Within r2SCAN+D3(BJ), a neutral native hydrogen interstitial (H_i) in tetragonal BrH4P [P4/nmm] (cell size N_atoms = 48) (remark: doubtful: differences from other cells or methods may come from unequal k-meshes, smearings or other settings) is found to have a largest spin moment on one atom of 0.578 μB. A copper-for-palladium substitution (CuPd) in tetragonal AlAuPd2 [P4/mmm] (1 out of 16) was studied in r2SCAN+SOC (remark: doubtful: it includes the strain energy of another functional's geometry), where its substitution energy equals 0.92 eV. Within optPBE-vdW, an antimony-for-titanium substitution (SbTi) in rhombohedral F6MgTi [R-3] (1 out of 4) (remark: doubtful: it includes the strain energy of another functional's geometry) is found to have a substitution energy of 6.61 eV. A zinc-for-cadmium substitution (ZnCd) in cubic CdCs2F6Ni [Fm-3m] (1 out of 4) was studied in PBEsol (remark: not the ground state), where its calculated widest gap near the Fermi level equals 0.852 eV and its calculated gap between filled and empty levels equals 0.852 eV.